Computed values

## tetragonal Ti4SiBi2 (#140)
r²SCAN results
main component V_zz of the EFG tensor at Ti: 2.01 ×10²¹ V/m²
titanium electric field gradient (EFG) asymmetry parameter: 0.64
magnitude of e²qQ/h at the Ti site: 12.0 MHz
highest NQR transition frequency for Ti: 2.46 MHz
main component V_zz of the EFG tensor at Si: 3.17 ×10²¹ V/m²
silicon electric field gradient (EFG) asymmetry parameter: 0.00